## Al(EtCp)(CH3) adsorbed on Al/Ru-terminated RuAl(110)
rev-vdW-DF2 results
remark: this method missed its lab check; an adsorbate's ring lies on the surface, and has nearly left its metal; some starts fell apart, so it may be short-lived
formation energy relative to Al(s), CH4(g) and H2(g): 4.64 eV

## WN (Pm-3m), S migration by the interstitial mechanism, at rest S takes a site of N and pushes that atom out, under 1 bar of S2, as if the solution stayed dilute and no compound formed
PBEsol + harmonic transition-state theory on rescaled r2SCAN geometries and vibrations results
remark: not checked against measurements; the lowest interstitial has a host atom off its site, which may take a high barrier to reach; in the undisturbed crystal it would dissolve less, bind to vacancies more strongly and perhaps move faster; one saddle of the network is mostly a move of host atoms, with an assumed prefactor; a lower path may have been missed
base-10 logarithm of the permeability in atoms per meter per second at 100 °C: -67.0
base-10 logarithm of the permeability in atoms per meter per second at 400 °C: -29.5
base-10 logarithm of the permeability in atoms per meter per second at 800 °C: -12.1

## the aqueous cleavage of the Hf-O bond of Hf(OH)3-OHf(OH)3 (a cluster model of HfO2) by water, no further explicit waters, etchant at 1 mol/L, hydrolysis
ωB97M-V/SMD//B3LYP-D4 results
remark: this method missed its lab check; the metal has fewer neighbors than in many solids, so may react far more easily than its film; the metal may hold too few waters; ωB97M-V's barriers on metals are below measured ones; forms with a further bridge, which can be much lower, were left out
Gibbs energy of activation at 25 °C taken as the largest increase from the reactants or any preceding minimum: 52.7 kJ/mol
per-bond log10 TST rate (rate in s⁻¹) in water alone at T = 25 °C: 3.6

## bare monoclinic ZrO2(-111), surface Zr atom (bonded to 5 O, and to F of the adsorbate; 1.0 Å below the adsorbate-free surface's top heavy atom) beside the adsorbed product of the step WF5* → WF4* + F* (earlier: WF6 dissociates at its bond to F), coverage 0.75 per nm²
HSE06 ΔSCF on r2SCAN+rVV10 geometries results
remark: its lab check passed, but had no case like this; the product may have lower forms; less sure for a transition metal in a compound
Zr 3d5/2 chemical shift referenced to the substrate's own Zr 3d5/2 line: 0.52 eV

## amorphous Si3N4 with 4.3 NH2 and 4.3 NH per nm², band of the antisymmetric N-H stretch of NH2 bonded to Si (the lower in wavenumber of 2 such; one mode per cell) at the reacting site before the step N-H* + Hf(NMe2)4 → N-Hf(NMe2)3* + HNMe2, 1.2 nm² cell
r2SCAN+rVV10 results
remark: not checked against measurements; one small patch, and a learned potential made the glass
I_IR per cell (E ⊥ surface): 2.5 km/mol

## clean anatase TiO2(101) surface, C atom (bonded to 3 F and C) of intact adsorbed CF3COOH, surface concentration Γ = 0.86 nm⁻²
PBEsol ΔSCF on r2SCAN+rVV10 geometries results
remark: not checked against measurements
C 1s core-level shift with respect to C bound to 3 F and another C in gaseous CF3COOH: -1.14 eV

## single Cu adatom on the Au(100) surface
PBEsol results
remark: the same calculation in r2SCAN+rVV10 missed its lab check on metal adatoms
energy change on adsorbing an isolated atom on the surface (negative if bound): -3.592 eV

## reaction Al(Cp)* → Al* + (Cp)* on Al-terminated D023-ZrAl3(110)
RPBE//rev-vdW-DF2 results
remark: this method puts whole depositions too far uphill
ΔE of reaction with adsorbates at infinite separation: 0.08 eV